{"formula": "indium phosphide", "case": "hafnium on the indium site (Hf_In), substituted fraction x = 1/16", "xc": "LAK", "total spin moment ms of the cell [μ_B]": 0.926, "highest spin moment of any atom [μ_B]": 0.402}
{"formula": "CuI6Zr", "sg": "C2, monoclinic", "case": "neutral zirconium monovacancy (V_Zr), supercell size: 32 atoms", "xc": "BEEF-vdW", "total spin moment ms of the cell [μ_B]": 1.998, "highest spin moment of any atom [μ_B]": 0.291}